First-principles data

rev-vdW-DF2 gives N2 adsorbed on the Al-terminated NiAl(100) surface (remark: this method missed its lab check on binding energies) a free energy of adsorption with harmonic vibrational contributions at 200 °C and 10 Pa of 0.19 eV, a free energy of adsorption with harmonic vibrational contributions at 300 °C and 10 Pa of 0.44 eV and a free energy of adsorption with harmonic vibrational contributions at 400 °C and 10 Pa of 0.69 eV.
rev-vdW-DF2 gives AlH2(acac) adsorbed on Al/Cu-terminated η2-CuAl(001) (axes b < c < a) (acac: acetylacetonate) (remark: this method missed its lab check on binding energies) a free energy of adsorption with harmonic vibrational contributions at 200 °C and 10 Pa of -1.16 eV, a free energy of adsorption with harmonic vibrational contributions at 300 °C and 10 Pa of -0.83 eV and a free energy of adsorption with harmonic vibrational contributions at 400 °C and 10 Pa of -0.51 eV.
r2SCAN+rVV10//rev-vdW-DF2 gives Al(C2H5)3 adsorbed on the Al/Cu-terminated (101) surface of θ-CuAl2 (remark: the same calculation in rev-vdW-DF2 missed its lab check on binding energies; some starts fell apart, so it may be short-lived) a free energy of adsorption with harmonic vibrational contributions at 200 °C and 10 Pa of -0.01 eV, a free energy of adsorption with harmonic vibrational contributions at 300 °C and 10 Pa of 0.27 eV and a free energy of adsorption with harmonic vibrational contributions at 400 °C and 10 Pa of 0.54 eV.